[r2SCAN+U] tetragonal ZnFe₂F₆ [P4₂/mnm, no. 136]: rms displacement at 298 K (Zn, c) = 0.080 Å, rms displacement at 298 K (Zn, perpendicular to c) = 0.089 Å, rms displacement at 298 K (Fe, c) = 0.078 Å, rms displacement at 298 K (Fe, perpendicular to c) = 0.086 Å, rms displacement at 298 K (F, c) = 0.095 Å, rms displacement at 298 K (F, perpendicular to c) = 0.117 Å
[DFT (r2SCAN)] Mg₇Si₂O₈(OH)₆ phase A: rms displacement at 298 K (O, c) = 0.074 Å, rms displacement at 298 K (O, perpendicular to c) = 0.078 Å
[DFT (r2SCAN)] monoclinic NiPtSi₂ [P2₁/m, no. 11]: rms displacement at 298 K (Ni, a) = 0.063 Å, rms displacement at 298 K (Ni, b) = 0.086 Å, rms displacement at 298 K (Ni, c) = 0.075 Å, rms displacement at 298 K (Pt, a) = 0.060 Å, rms displacement at 298 K (Pt, b) = 0.069 Å, rms displacement at 298 K (Pt, c) = 0.058 Å
[r2SCAN+rVV10] tetragonal Sr₄SnS₅ [I4, no. 79]: rms displacement at 298 K (Sr, c) = 0.097 Å, rms displacement at 298 K (Sr, perpendicular to c) = 0.098 Å, rms displacement at 298 K (Sn, c) = 0.100 Å, rms displacement at 298 K (Sn, perpendicular to c) = 0.137 Å, rms displacement at 298 K (S, c) = 0.100 Å, rms displacement at 298 K (S, perpendicular to c) = 0.104 Å
[r2SCAN+rVV10] monoclinic digallium pentatelluride [C2/m, no. 12]: rms displacement at 298 K (Ga, a) = 0.132 Å, rms displacement at 298 K (Ga, b) = 0.120 Å, rms displacement at 298 K (Ga, c) = 0.142 Å, rms displacement at 298 K (Te, a) = 0.135 Å, rms displacement at 298 K (Te, b) = 0.120 Å, rms displacement at 298 K (Te, c) = 0.136 Å
[DFT (r2SCAN)] rhombohedral Cu₂MgSn₃S₈ [R3̄m, no. 166]: rms displacement at 298 K (Cu, c) = 0.194 Å, rms displacement at 298 K (Cu, perpendicular to c) = 0.102 Å, rms displacement at 298 K (Mg, c) = 0.089 Å, rms displacement at 298 K (Mg, perpendicular to c) = 0.105 Å, rms displacement at 298 K (Sn, c) = 0.097 Å, rms displacement at 298 K (Sn, perpendicular to c) = 0.083 Å
[DFT (r2SCAN)] orthorhombic neodymium scandium oxide [Pnma, no. 62]: rms displacement at 298 K (Nd, a) = 0.066 Å, rms displacement at 298 K (Nd, b) = 0.072 Å, rms displacement at 298 K (Nd, c) = 0.070 Å, rms displacement at 298 K (Sc, a) = 0.061 Å, rms displacement at 298 K (Sc, b) = 0.061 Å, rms displacement at 298 K (Sc, c) = 0.062 Å
[r2SCAN+rVV10] orthorhombic Sr₃BiP [Pnma, no. 62]: rms displacement at 298 K (Sr, a) = 0.128 Å, rms displacement at 298 K (Sr, b) = 0.135 Å, rms displacement at 298 K (Sr, c) = 0.137 Å, rms displacement at 298 K (Bi, a) = 0.122 Å, rms displacement at 298 K (Bi, b) = 0.140 Å, rms displacement at 298 K (Bi, c) = 0.139 Å
[DFT (r2SCAN)] trigonal AlSnSbO₆ [P3̄1c, no. 163]: rms displacement at 298 K (O, c) = 0.068 Å, rms displacement at 298 K (O, perpendicular to c) = 0.063 Å
[DFT (r2SCAN)] monoclinic La(CN₂)Br [P2₁/m, no. 11]: rms displacement at 298 K (N, a) = 0.077 Å, rms displacement at 298 K (N, b) = 0.101 Å, rms displacement at 298 K (N, c) = 0.104 Å, rms displacement at 298 K (Br, a) = 0.091 Å, rms displacement at 298 K (Br, b) = 0.101 Å, rms displacement at 298 K (Br, c) = 0.098 Å
[DFT (r2SCAN)] trigonal Cs₂TcF₆ [P3̄m1, no. 164]: rms displacement at 298 K (Cs, c) = 0.149 Å, rms displacement at 298 K (Cs, perpendicular to c) = 0.135 Å, rms displacement at 298 K (Tc, c) = 0.124 Å, rms displacement at 298 K (Tc, perpendicular to c) = 0.110 Å, rms displacement at 298 K (F, c) = 0.164 Å, rms displacement at 298 K (F, perpendicular to c) = 0.151 Å
[DFT (r2SCAN)] monoclinic CoCr₂Se₃S [Cm, no. 8]: rms displacement at 298 K (Se, a) = 0.082 Å, rms displacement at 298 K (Se, b) = 0.075 Å, rms displacement at 298 K (Se, c) = 0.076 Å, rms displacement at 298 K (S, a) = 0.086 Å, rms displacement at 298 K (S, b) = 0.079 Å, rms displacement at 298 K (S, c) = 0.078 Å
[DFT (r2SCAN)] Tm2Cu2O5 [Pna21]: rms displacement at 298 K (O, a) = 0.075 Å, rms displacement at 298 K (O, b) = 0.084 Å, rms displacement at 298 K (O, c) = 0.076 Å
[r2SCAN+rVV10] AlPSe [C2/m]: rms displacement at 298 K (Se, a) = 0.138 Å, rms displacement at 298 K (Se, b) = 0.097 Å, rms displacement at 298 K (Se, c) = 0.143 Å
[r2SCAN+U] triclinic MgIn₂VO₆ [P1, no. 1]: rms displacement at 298 K (V, a) = 0.062 Å, rms displacement at 298 K (V, b) = 0.060 Å, rms displacement at 298 K (V, c) = 0.064 Å, rms displacement at 298 K (O, a) = 0.071 Å, rms displacement at 298 K (O, b) = 0.073 Å, rms displacement at 298 K (O, c) = 0.077 Å
[DFT (r2SCAN)] rhombohedral Zn₂AlCr₃Se₈ [R3̄m, no. 166]: rms displacement at 298 K (Zn, c) = 0.097 Å, rms displacement at 298 K (Zn, perpendicular to c) = 0.096 Å, rms displacement at 298 K (Al, c) = 0.086 Å, rms displacement at 298 K (Al, perpendicular to c) = 0.096 Å, rms displacement at 298 K (Cr, c) = 0.079 Å, rms displacement at 298 K (Cr, perpendicular to c) = 0.079 Å